{"compound": "C8H11ClCuN2O3S", "space_group": "P-1", "method": "r²SCAN+rVV10 shifted to the HSE06 gap", "n∞": 1.70, "optical dielectric constant": 2.87, "n(589 nm)": 1.72, "birefringence in the long-wavelength limit": 0.187, "Δn at 589 nm": 0.205, "Abbe value": 43}
{"compound": "V5RhIr4", "space_group": "P4/mmm", "method": "r2SCAN meta-GGA", "interband part of Im ε(ω) at a photon energy of 3 eV": 28, "interband part of Im ε(ω) at a photon energy of 5 eV": 11}
{"compound": "SnSiF6", "space_group": "C2/c", "method": "r²SCAN shifted to the HSE06 gap", "n∞": 1.60, "optical dielectric constant": 2.57, "n(589 nm)": 1.62, "birefringence in the long-wavelength limit": 0.021, "Δn at 589 nm": 0.024, "Abbe value": 42}
{"compound": "TiPdZnIn", "space_group": "F-43m", "method": "r2SCAN meta-GGA", "5s-projected electron count per In site in the occupied bands": 1.2, "occupied In 5s band center relative to the Fermi level [eV]": -7.11, "5p-projected electron count per In site in the occupied bands": 2.9, "occupied In 5p band center relative to the Fermi level [eV]": -3.68}
{"compound": "PdN2O2", "space_group": "R-3m", "method": "r²SCAN+rVV10", "mean net atomic charge of Pd from Bader analysis [e]": 1.49, "mean net atomic charge of N from Bader analysis [e]": 0.00, "mean net atomic charge of O from Bader analysis [e]": -0.74}
{"compound": "C12H32CuF2N4O4", "space_group": "P-1", "method": "r²SCAN+rVV10", "volume per atom [Å³ per atom]": 8}
{"compound": "Ca2CuZn2As3", "space_group": "P6_3/mmc", "method": "r²SCAN shifted to the HSE06 gap", "calculated absorption onset energy minus bandgap [eV]": 1.06, "lowest photon energy with direct absorption coefficient α_dir ≥ 10 μm⁻¹ [eV]": 2.53, "α at 589 nm (direct transitions only) [per μm]": 4.9, "theoretical maximum power conversion efficiency of a 0.5 μm thick solar cell from direct absorption [%]": 12.0}
{"compound": "CoSn2O5", "space_group": "Cmcm", "method": "r²SCAN+U", "electron effective mass along c [m_e]": 0.28, "electron effective mass along the a axis [m_e]": 0.29, "b-axis electron effective mass [m_e]": 0.31}
{"compound": "Ba2Pd2Ag", "space_group": "Immm", "method": "r2SCAN meta-GGA", "N_5d(EF) of Ba in states/(eV·Ba atom)": 0.47, "N_4d(EF) of Pd in states/(eV·Pd atom)": 0.12, "N_4d(EF) of Ag in states/(eV·Ag atom)": 0.033}
{"compound": "Cu3Au4Ga2", "space_group": "C2/m", "method": "r2SCAN meta-GGA", "bulk resistivity times mean free path along the axis where the product is largest [×10⁻¹⁶ Ω m²]": 10.9}
{"compound": "Ag2PbAuCl8", "space_group": "P2/m", "method": "r²SCAN+rVV10", "heat of formation [eV/atom]": -0.7}
{"compound": "LiMnO4", "space_group": "Cmcm", "method": "r²SCAN shifted to the HSE06 gap", "calculated absorption onset energy minus bandgap [eV]": 0.08, "lowest photon energy with direct absorption coefficient α_dir ≥ 10 μm⁻¹ [eV]": 2.97, "α at 589 nm (direct transitions only) [per μm]": 0.00, "theoretical maximum power conversion efficiency of a 0.5 μm thick solar cell from direct absorption [%]": 8.2}
{"compound": "C2H6MgO6", "space_group": "P2_1/c", "method": "r²SCAN+rVV10", "nearest-neighbour bond length d(H–O) [Å]": 0.98, "nearest-neighbour bond length d(H–C) [Å]": 1.10, "nearest-neighbour bond length d(C–O) [Å]": 1.25, "nearest-neighbour bond length d(Mg–O) [Å]": 2.04}
{"compound": "Ti5Sn3S", "space_group": "P63/mcm", "method": "r2SCAN meta-GGA", "interband part of Im ε(ω) at a photon energy of 0.5 eV": 59, "interband part of Im ε(ω) at a photon energy of 0.75 eV": 36, "interband part of Im ε(ω) at a photon energy of 1 eV": 32, "interband part of Im ε(ω) at a photon energy of 1.25 eV": 27, "interband part of Im ε(ω) at a photon energy of 1.5 eV": 23, "interband part of Im ε(ω) at a photon energy of 2 eV": 18}
{"compound": "Ba2CrO4", "space_group": "P2_1/m", "method": "r²SCAN+U", "mh at 3° to [100] [m_e]": 5.4, "hole effective mass along the b axis [m_e]": 14, "mh* (3° from c*) [m_e]": 32}
{"compound": "MnFe2Ir5", "space_group": "Pbam", "method": "r2SCAN meta-GGA", "D(EF) [per eV per atom]": 0.65}
{"compound": "Zr21S8", "space_group": "I4/m", "method": "r2SCAN meta-GGA", "4d-projected electron count per Zr site in the occupied bands": 3.1, "occupied Zr 4d band center relative to the Fermi level [eV]": -1.79, "3p-projected electron count per S site in the occupied bands": 4.5, "occupied S 3p band center relative to the Fermi level [eV]": -5.84}
{"compound": "V4Ru5Cu", "space_group": "P4/mmm", "method": "r2SCAN meta-GGA", "interband part of Im ε(ω) at a photon energy of 0.5 eV": 62, "interband part of Im ε(ω) at a photon energy of 0.75 eV": 49, "interband part of Im ε(ω) at a photon energy of 1 eV": 45, "interband part of Im ε(ω) at a photon energy of 1.25 eV": 47, "interband part of Im ε(ω) at a photon energy of 1.5 eV": 48, "interband part of Im ε(ω) at a photon energy of 2 eV": 45}
{"compound": "CaAuZn4", "space_group": "Cmcm", "method": "r2SCAN meta-GGA", "main component Vzz of the EFG tensor at Ca [×10²¹ V/m²]": 1.95, "Ca-site field-gradient asymmetry parameter": 0.72, "unsigned quadrupole coupling constant (QCC) of Ca [MHz]": 1.92, "highest nuclear quadrupole resonance frequency of calcium [MHz]": 0.389}
{"compound": "C12H18Cl4N2OZn", "space_group": "P-1", "method": "r²SCAN+rVV10", "electron effective mass [m_e]": 10.00}
{"compound": "CoMnCr2Se6", "space_group": "R3", "method": "r2SCAN meta-GGA", "volume dependence of the magnetic moment, ∂ln m/∂ln V": 0.73, "bulk modulus (K) [GPa]": 82.1}
{"compound": "HfVFe", "space_group": "Imma", "method": "r2SCAN meta-GGA", "volume per atom [Å³ per atom]": 15}
{"compound": "SrPuGe", "space_group": "P4/nmm", "method": "r2SCAN meta-GGA", "average interband contribution to Im(ε) in the 800–2500 nm range": 15}
{"compound": "Cs2PuO2Cl4", "space_group": "C2/m", "method": "r²SCAN+U", "E_VBM − E_VBM(opposite spin) [eV]": 0.23, "energy separation between the spin-up and spin-down conduction band minima [eV]": 0.32}